At the r2SCAN+rVV10 level, the ligand transfer O* + WOF4 → O-WOF3* + F*, which hands F to a top Zn atom (originally bonded to 3 O) on clean (10-10) facet of wurtzite-structure ZnO (1.34 nm² cell) shows a length of the new F-Zn bond in the product of 2.07 Å and a length of the new W-O bond in the product of 1.85 Å.